(001) tetragonal TaSiAs surface (P4/nmm), slab: large / RPBE / adsorption energy of F by RPBE 0.10 eV
(114) D023 hafnium trialuminide surface, slab: large / RPBE / adsorption energy of F by RPBE -1.752 eV
(001) tetragonal Hf$_{4}$N$_{5}$ surface (I4/m), slab: large / RPBE / adsorption energy of F by RPBE -1.95 eV
tetragonal Ti$_{4}$WIr$_{3}$ (I4/mmm), slab: large / RPBE (remark: −1.84 eV on another face) / adsorption energy of F by RPBE -1.108 eV
(101) tetragonal ZrTi$_{2}$Ga$_{4}$ surface (I4/mmm), slab: large / RPBE / adsorption energy of F by RPBE -1.577 eV
(110) cubic Cu$_{2}$HfIn surface (Fm$\bar{3}$m), slab: large / RPBE / adsorption energy of F by RPBE -2.051 eV
tetragonal Ta$_{5}$Nb$_{3}$ (P4/mmm), slab: large / RPBE / adsorption energy of F by RPBE -1.688 eV
(10$\bar{1}$0) MAX-phase Zr$_{2}$InN surface, slab: large / RPBE / adsorption energy of F by RPBE -1.896 eV